According to DFT-r2SCAN, monoclinic Na2MgSiO4 (Pc, monoclinic) (remark: signs depend on the cell's orientation) has a Pockels coefficient r51 of 0.10 pm/V, a Pockels coefficient r42 of -0.10 pm/V, a Pockels coefficient r33 of 0.08 pm/V and a Pockels coefficient r13 of 0.04 pm/V. At the DFT-r2SCAN level, ZnBeSe2 (I-42d) (remark: signs depend on the cell's orientation) shows a Pockels coefficient r63 of -1.20 pm/V and a Pockels coefficient r41 of -0.97 pm/V. At the DFT-r2SCAN level, orthorhombic La3InS6 (P2_12_12, orthorhombic) (remark: signs depend on the cell's orientation) shows a Pockels coefficient r63 of 1.27 pm/V, a Pockels coefficient r41 of 0.17 pm/V and a Pockels coefficient r52 of 0.12 pm/V. According to r2SCAN and r2SCAN+rVV10, tetragonal Ba4BiSbO (I4mm, tetragonal) (remark: signs depend on the cell's orientation) has a Pockels coefficient r33 of -5.06 pm/V, a Pockels coefficient r51 of 3.93 pm/V and a Pockels coefficient r13 of 2.94 pm/V. At the DFT-r2SCAN level, orthorhombic MgBeO2 (Pna2_1, orthorhombic) (remark: signs depend on the cell's orientation) shows a Pockels coefficient r33 of 2.24 pm/V, a Pockels coefficient r51 of -0.98 pm/V, a Pockels coefficient r13 of -0.96 pm/V, a Pockels coefficient r23 of -0.95 pm/V and a Pockels coefficient r42 of -0.65 pm/V. According to DFT-r2SCAN, CaHfSi2O7 (C2) (remark: signs depend on the cell's orientation) has a Pockels coefficient r12 of -0.24 pm/V and a Pockels coefficient r61 of 0.01 pm/V. According to DFT-r2SCAN, monoclinic Sr6Y2Al4O15 (C2, monoclinic) (remark: signs depend on the cell's orientation) has a Pockels coefficient r63 of -0.14 pm/V and a Pockels coefficient r43 of 0.12 pm/V. At the DFT-r2SCAN level, monoclinic Nb2P4O15 (P2_1, monoclinic) (remark: signs depend on the cell's orientation) shows a Pockels coefficient r41 of 0.01 pm/V and a Pockels coefficient r12 of 0.00 pm/V. At the r2SCAN and r2SCAN+rVV10 level, hexagonal LiAsF6·3H2O (P6_3mc, hexagonal) (remark: signs depend on the cell's orientation) shows a Pockels coefficient r33 of -1.01 pm/V, a Pockels coefficient r13 of 0.60 pm/V and a Pockels coefficient r51 of -0.16 pm/V. According to r2SCAN and r2SCAN+rVV10, hexagonal ordered W0.5Mo0.5Se2 (P-6m2, hexagonal) (remark: signs depend on the cell's orientation) has a Pockels coefficient r22 of 0.19 pm/V. According to DFT-r2SCAN, triclinic SrCaB5O9Cl·H2O (P1, triclinic) (remark: signs depend on the cell's orientation) has a Pockels coefficient r42 of 2.82 pm/V, a Pockels coefficient r12 of 2.43 pm/V, a Pockels coefficient r62 of -2.19 pm/V, a Pockels coefficient r51 of 1.41 pm/V, a Pockels coefficient r32 of 1.34 pm/V and a Pockels coefficient r13 of 1.23 pm/V. According to DFT-r2SCAN, orthorhombic lanthanum polyphosphate (C222_1, orthorhombic) (remark: signs depend on the cell's orientation) has a Pockels coefficient r63 of 1.23 pm/V, a Pockels coefficient r41 of 0.68 pm/V and a Pockels coefficient r52 of 0.38 pm/V.